Calculated properties

Compound  Space group  System  Theory  Remark  Result
YScIn$_{2}$N$_{4}$  I4/mmm  -  TASK  -  CBM effective mass 0.12 m0
RbNaZnO$_{2}$  C2/m  -  DFT-HSE06  -  computed band gap E$_{g}$ 3.15 eV
Li$_{3}$Ti$_{3}$Ir$_{3}$SnSi$_{2}$  Imm2  ε$_{biax}$ = +0.75% in the (100) plane  DFT-r2SCAN  -  strain energy 1.690 meV per atom; average in-plane normal stress (+ tensile, − compressive) 2.548 GPa
Be$_{2}$Zn$_{3}$Se$_{4}$Te  R3m  ε$_{biax}$ = -2% in the (11$\bar{2}$0) plane  EV93  -  computed minimum vertical band gap 2.156 eV
GaAl$_{3}$SbAs$_{3}$  P3m1  -  DFT-PBEsol  -  lowest Γ-point phonon frequency excluding acoustic modes (imaginary reported as negative) 44.61 1/cm
Sc$_{2}$HfRu$_{2}$  P$\bar{3}$m1  -  PBEsol+SOC  -  computed band gap E$_{g}$ 0.00 eV
Mg$_{2}$CdZn$_{2}$Te$_{5}$  I$\bar{4}$m2  -  PET-OMAD-S (machine-learned potential)  -  lowest Γ-point phonon frequency excluding acoustic modes (imaginary reported as negative) 33.18 1/cm; direction-averaged lattice contribution to the thermal conductivity at 300 K 5.865 W m⁻¹ K⁻¹; phonon thermal conductivity κ$_{ph}$ in the plane normal to c at 300 K 6.865 W m⁻¹ K⁻¹; κ$_{l}$,avg (300 K, no isotope scattering) 6.004 W m⁻¹ K⁻¹
Sn$_{3}$NbGa$_{2}$N$_{2}$  P3m1  -  SevenNet-0 (machine-learned potential)  without LO-TO splitting  highest optical phonon frequency at Γ 448 1/cm
ordered K1.5Rb0.5LiBi  Pm, No. 6  -  HISS  -  bulk modulus 14 GPa
Cd$_{2}$Zn$_{3}$S$_{3}$Te$_{2}$  R3m  -  PET-MAD-S 1.6 (machine-learned potential)  without LO-TO splitting  highest optical phonon frequency at Γ 325 1/cm
Ir$_{3}$Ga$_{2}$Al  P4/mmm  -  AM05  doubtful: it includes the strain energy of another functional's geometry  ΔE$_{f}$ -0.59 eV/atom
LaScOTe$_{2}$  P4/nmm  -  DFT-PBEsol  -  ΔE$_{f}$ -2.08 eV/atom
CaLaS$_{2}$  P4/mmm  -  DFT-r2SCAN  -  ΔE$_{f}$ -2.41 eV/atom
HfPd$_{3}$  Pm$\bar{3}$m  -  optB86b-vdW  -  lowest Γ-point phonon frequency excluding acoustic modes (imaginary reported as negative) 111.4 1/cm
ordered Cd0.25Zn0.75Se0.25Te0.25S0.5  Pmm2, No. 25  -  PET-OMat-S (machine-learned potential)  -  bulk modulus 53 GPa
SrAgPd2Ga  I-4m2  -  DFT-HSE06  -  ΔE$_{f}$ -0.53 eV/atom
SrSnWO$_{6}$  P312  -  DFT-HSE06  doubtful  hole eff. mass (directional harmonic avg.) 5.975 m0
Ti3AlB4  Pmmm  -  r2SCAN-L  -  electronic density of states near the Fermi level (within about 0.2 eV) 0.407 states/eV per atom
Rb$_{4}$NbO$_{4}$  C2/m  -  SCAN+rVV10  -  electronic density of states near the Fermi level (within about 0.2 eV) 0.567 states/eV per atom
Rb$_{4}$I$_{3}$BrF$_{4}$  Amm2  -  rSCAN  doubtful: it includes the strain energy of another functional's geometry  ΔE$_{f}$ -1.97 eV/atom
Zr$_{2}$TiCo$_{6}$Sn$_{3}$  Immm  -  DFT (LDA)  -  magnetic moment per atom 0.38 μB/atom
aluminium orthovanadate (AlVO$_{4}$)  P2/c  -  DFT-HSE06  -  computed band gap E$_{g}$ 2.81 eV
Ga$_{4}$P$_{3}$As  P3m1  ε$_{biax}$ = -1% in the (11$\bar{2}$0) plane  PBEsol+D3(BJ)  -  volume per atom 20.4 A^3/atom
CaCu$_{4}$In  F$\bar{4}$3m  -  HSE03  without LO-TO splitting  highest optical phonon frequency at Γ 232 1/cm